Compound  Space group  System  Method  Remark  Result
In<sub>5</sub>P<sub>3</sub>AsSb  Cm, monoclinic  neutral In vacancy (V<sub>In</sub>) (next to 2 As, 1 P and 1 Sb), vs. pure elements, 30 atoms/cell  MACE-MPA-0 (machine-learned potential)  -  ΔE<sub>f</sub> 1.89 eV
Al<sub>4</sub>Fe<sub>3</sub>Mn<sub>2</sub>(10-10) slab  P-3m1, trigonal  14.1 Å thick film  DFT (LDA)  -  magnetization M 0.80 μ_B/atom
Zr<sub>2</sub>Fe<sub>2</sub>CSi<sub>2</sub>  C2/m, monoclinic  -  DFT-PBEsol  -  E<sub>form</sub> -0.81 eV per atom
Au<sub>12</sub>Ge  Im-3, cubic  substitutional Cu on the Au site (Cu<sub>Au</sub>), doped with 4.17% copper  DFT-HSE06  doubtful  mean density of states in a window of roughly ±0.4 eV centred on E<sub>F</sub> 0.300 states/eV per atom